First-principles data

the gas-phase dissociative electron attachment e⁻ + Cu(NH2)(acac) → Cu(NH2) + acac⁻ (acac: acetylacetonato) was studied in r2SCAN-D4//ωB97X-D3(BJ) (remark: not checked against measurements; the double hybrid and the other functionals disagree), where its thermochemical threshold E<sub>th</sub>(0 K) equals 0.93 eV.
The ligand transfer F* + Si(CH3)4 → CH3* + SiF(CH3)3, which hands CH3 to a top In atom (originally bonded to 6 F) on InF<sub>3</sub>(01-12) (1.17 nm² supercell) was studied in r2SCAN+rVV10 (remark: this method missed its lab check on barriers; a lower path may exist), where its activation barrier relative to the adsorbed state equals 0.87 eV, its transition-state energy vs. reactants at infinite separation equals 0.43 eV, its energy barrier of the back reaction from the adsorbed products equals 1.49 eV and its highest overall barrier between any state and a later state, with the desorption step counted equals 1.05 eV.